reaction Rh(hfac)* → Rh(CF3C(O)CC(CF3)O)* + H* on Rh(111), hfac: hexafluoroacetylacetonate by rev-vdW-DF2 (remark: this method missed its lab check) -> forward activation barrier from the adsorbed reactant 1.01 eV
surface reaction CHCCHCHC_ads → CCHCHC_ads + CH_ads on NbSi2(10-12), Si termination by r2SCAN+rVV10//rev-vdW-DF2 (remark: the same calculation in rev-vdW-DF2 missed its lab check; the saddle has no imaginary mode on a rigid slab; the barrier may be too low, as DFT didn't follow the whole path) -> forward activation barrier from the adsorbed reactant 1.66 eV
splitting of chemisorbed or physisorbed Si(CH3)2(CHCH2) into Si(CH3)(CHCH2)* + CH3* on aluminum-terminated θ-CuAl2(001) by r2SCAN+rVV10//rev-vdW-DF2 (remark: the same calculation in rev-vdW-DF2 missed its lab check) -> forward activation barrier from the adsorbed reactant 1.24 eV
the reaction Al(acac)Cl* → AlCl* + acac* on Al/Co-terminated CoAl(110), acac: acetylacetonate by r2SCAN+rVV10//rev-vdW-DF2 (remark: the same calculation in rev-vdW-DF2 missed its lab check; the program warned about an electronic state; DFT didn't follow the whole path; the slab's lower magnetic state isn't used) -> forward activation barrier from the adsorbed reactant 0.72 eV
reaction cyclo[CH2CH2CH2CH2CH]* → cyclo[CH2CH2CH2CHCH]* + H* on Si-terminated Mo3Si(110) by rev-vdW-DF2 (remark: this method missed its lab check) -> forward activation barrier from the adsorbed reactant 1.11 eV
reaction Ir(cyclo[CCH2CH2CHCHCH2CH2CH])(EtCp)* → Ir(EtCp)* + cyclo[CCH2CH2CHCHCH2CH2CH]* on Si-terminated IrSi(011) (axes b < a < c) by r2SCAN+rVV10//rev-vdW-DF2 (remark: the same calculation in rev-vdW-DF2 missed its lab check; the path may rise further; the barrier may be far too high, as the path may not begin at the reactant's lowest pose; only an estimate, as no saddle converged) -> forward activation barrier from the adsorbed reactant 1.79 eV
the reaction AlBrI3* → AlBrI2* + I* on Al/Sc-terminated Al3Sc(111) by r2SCAN+rVV10//rev-vdW-DF2 (remark: the same calculation in rev-vdW-DF2 missed its lab check) -> forward activation barrier from the adsorbed reactant 0.25 eV
dissociation of adsorbed MoO2(NH2)Br into adsorbed MoO2(NH)Br and H on Mo/N-terminated β-Mo2N(001) by optB88-vdW//rev-vdW-DF2 (remark: the same calculation in rev-vdW-DF2 missed its lab check) -> forward activation barrier from the adsorbed reactant 1.56 eV
the reaction SiCl3I* → SiCl2I* + Cl* on Co/Si-terminated CoSi(100) by RPBE//rev-vdW-DF2 (remark: DFT didn't follow the whole path; the reactant is unbound in this method, so this means little) -> forward activation barrier from the adsorbed reactant 0.25 eV
decomposition of adsorbed CHCHC to adsorbed CHC and adsorbed CH on the Ru(10-11) surface by r2SCAN+rVV10//rev-vdW-DF2 (remark: the same calculation in rev-vdW-DF2 missed its lab check) -> forward activation barrier from the adsorbed reactant 0.58 eV
reaction CCC* → C2* + C* on Si-terminated ZrSi2(021) (axes c < a < b) by optB88-vdW//rev-vdW-DF2 (remark: the same calculation in rev-vdW-DF2 missed its lab check; the surface itself rearranges) -> forward activation barrier from the adsorbed reactant 1.35 eV
CH2NCH(a) → CH2NC(a) + H(a) on the Si-terminated (111) face of NiSi2 by r2SCAN+rVV10//rev-vdW-DF2 (remark: the same calculation in rev-vdW-DF2 missed its lab check; the surface itself rearranges) -> forward activation barrier from the adsorbed reactant 1.28 eV